Task: estimate the AM05 result for a slab model of the (101) surface of Al₅Cu₂ (about 8 Å thick, with nickel in place of the outermost copper).
Answer: density of states within about 0.2 eV of the Fermi energy 0.391 states/eV per atom

Task: estimate the DFT-HSE06 result for the (101) surface of SrCo2Sb2 (I4/mmm) (12.0 Å film).
Answer: density of states within about 0.2 eV of the Fermi energy 0.183 states/eV per atom, spin polarization P close to the Fermi level 25.73 % and largest single-site spin moment (m_max) 1.950 μ_B

Task: estimate the DFT-HSE06 result for orthorhombic Zn₂Ca₂Sr (Cmmm, #65).
Answer: density of states within about 0.2 eV of the Fermi energy 0.657 states/eV per atom

Q: What does DFT-PBEsol give for the (101) face of tetragonal GaRu₄Sc₅ (P4/mmm, #123) (film 9.4 angstroms in thickness)?
A: The density of states within about 0.2 eV of the Fermi energy is 0.812 states/eV per atom.

Task: estimate the r²SCAN+SOC result for the (110) face of monoclinic Mo₂V₉ (C2/m, #12) (film 4.0 angstroms in thickness).
Answer: density of states within about 0.2 eV of the Fermi energy 1.011 states/eV per atom

Q: What does SG4 give for the (100) face of tetragonal Zn₃Pd (I4/mmm, #139) (film 9.4 angstroms in thickness) (remark: doubtful)?
A: The density of states within about 0.2 eV of the Fermi energy is 0.251 states/eV per atom.

Task: estimate the DFT (LDA) result for the (110) face of cubic AlCuPtMn (F4̄3m, #216) (film 10.6 angstroms in thickness).
Answer: density of states within about 0.2 eV of the Fermi energy 0.488 states/eV per atom, spin polarization P close to the Fermi level -11.57 % and largest single-site spin moment (m_max) 3.688 μ_B

Task: estimate the DFT-PBEsol result for the (101̄0) face of C14 Os₂Ce (film 13.8 angstroms in thickness).
Answer: density of states within about 0.2 eV of the Fermi energy 1.844 states/eV per atom